{"formula": "nitrogen vacancy near the Al2O3/Al0.25Ga0.75N(0001) interface", "case": "6.1 Å inside Al0.25Ga0.75N from its N-polar (000-1) interface with Al2O3 (interface 2), bonded to 4 Ga", "xc": "HISS", "remark": "one site in one model; a metastable level in HSE06; the same calculation in HSE06 missed its lab check", "trap energy E_T − E_V for the +2/+1 transition, with respect to the Al0.25Ga0.75N valence band [eV]": 1.44, "trap energy E_T − E_V for the +1/0 transition, with respect to the Al0.25Ga0.75N valence band [eV]": 4.07, "trap energy E_T − E_V for the 0/-1 transition, with respect to the Al0.25Ga0.75N valence band [eV]": 3.87}
{"formula": "a Ga dangling bond (backed by three N) with Ge in place of the Ga near the interface of SiO2 on the polar faces of Al0.25Ga0.75N", "case": "0.5 Å into the Al0.25Ga0.75N from interface 1, the metal face, (0001), of Al0.25Ga0.75N against SiO2", "xc": "TASK", "remark": "one site in one model; the defect moves or rebonds away from this site; includes a wider rearrangement of the stack; the same calculation in HSE06 missed its lab check", "trap energy E_T − E_V for the +2/+1 transition, with respect to the Al0.25Ga0.75N valence band [eV]": 1.61}